Computed values

MACE-MPA-0 (machine-learned potential) gives Ga4C (R-3m) an energy relative to the P-43m structure of -55.77 meV/atom.